Simulation summary

Calculations on the elementary step cyclo[CH2CH2CH2CH2CH]* → cyclo[CH2CH2CH2CHCH]* + H* on the W(110) surface with rev-vdW-DF2 (remark: this method missed its lab check) yield an activation energy from the adsorbed reactant of 0.19 eV.

Calculations on the reaction cyclo[C(C(CH)(CH3))CHCHC(CH3)CHCH]* → cyclo[C(C(C)(CH3))CHCHC(CH3)CHCH]* + H* on Ru(0001) with r²SCAN+rVV10//rev-vdW-DF2 (remark: the same calculation in rev-vdW-DF2 missed its lab check) yield an activation energy from the adsorbed reactant of 0.36 eV.

Calculations on the decomposition of adsorbed NH to H and N adatoms on the Si-terminated (10-11) face of hexagonal-phase MoSi2 with r²SCAN+rVV10//rev-vdW-DF2 (remark: the same calculation in rev-vdW-DF2 missed its lab check) yield an activation energy from the adsorbed reactant of 1.52 eV.

Calculations on the reaction NCH2CHN* → NCHCHN* + H* on Al/Ni-terminated NiAl(110) with rev-vdW-DF2 (remark: this method missed its lab check) yield an activation energy from the adsorbed reactant of 0.92 eV.